| compound | symmetry | system | functional | remark | surface energy [J/m^2] |
|---|---|---|---|---|---|
| CeBiNSe2 | P4/nmm | (001) surface | DFT (r2SCAN) | - | 0.13 |
| Ca-Sm-Rh compound Ca5Sm2Rh | P21/m | (10-2) facet | DFT (PBEsol) | - | 0.56 |
| Sn3WO6 (tin tungsten oxide) | C2/m | (100) facet | DFT (r2SCAN) | - | 0.17 |
| AlTi4N3 | P63/mmc | (20-21) surface | DFT (r2SCAN) | - | 2.36 |
| Co7ZnB4 (cobalt zinc boride) | Amm2 | (011) facet | DFT (r2SCAN) | - | 2.33 |
| KAcS2 | P4/mmm | (001) surface, another cut | r²SCAN+rVV10 | may be polar | 1.23 |
| PoTe | P3221 | (10-10) facet | r²SCAN+rVV10 | - | 0.27 |
| HfSn2O6 (hafnium tin oxide) | Pnnm | (310) facet | DFT (r2SCAN) | - | 1.27 |
| PtTl2As4Se8 | P-1 | (001) facet | r²SCAN+rVV10 | - | 0.20 |
| Cs3P3O2F16 | P-1 | (110) facet | DFT (r2SCAN) | - | 0.10 |
| GaMg2SbN4 | I-4 | (102) facet | DFT (r2SCAN) | may be polar | 1.99 |
| Pt-Zn-Ga compound Pt5Zn4Ga | Cmmm | (311) facet | r²SCAN+rVV10 | - | 1.79 |